(101)-oriented alpha-cristobalite SiO2 with a silanol number of 4.9 OH/nm2 (all single silanols), reaction O-InMe2* + H2O2 → O-InMe(OMe)* + H2O (oxidant's insertion; following O-H* + InMe3 → O-InMe2* + CH4; the grafted In is bonded to one O and one OH of the surface), simulation cell of area 1.63 nm² | transition-state theory on HSE06-D3(BJ)//r2SCAN+rVV10 with a CCSD(T) cluster correction (remark: not checked against measurements; a higher saddle may lie on the way; other bonds change too) | base-10 log of the elementary-step rate constant, in s⁻¹, from the adsorbed initial state at 300 °C: 1.9 | base-10 log of the elementary-step rate constant, in s⁻¹, from the adsorbed initial state at 400 °C: 3.7